- one H2 molecule on free-standing graphene with a divacancy whose 4 rim atoms each carry one H: transition-state theory on HSE06-D3(BJ) on r2SCAN+rVV10 geometries (remark: not checked against measurements; rough, by a factor of ten or more; no tunnelling) log10 of the rate of crossing the barrier through the sheet in s⁻¹ (per opening, from the gas at 1 bar, 25 °C) -39.3, log10 of the rate of crossing the barrier through the sheet in s⁻¹ (per opening, from the gas at 1 bar, 400 °C) -13.5